an ALD cycle of Ni(CH2CHCH2)Cp then H2O depositing Ni thermally on Ni(111) (doses: 10 Pa for 2 s then 100 Pa for 10 s, with 5 s purges) was studied in a mean-field microkinetic model on r2SCAN+rVV10//rev-vdW-DF2 (worse than guessing on published processes) (remark: this model missed its lab check; the model has no sink for the precursor's carbon, so any that stays limits growth; self-limited growth), where its net growth per cycle (GPC) of Ni at 400 °C equals 2.4 atoms/nm².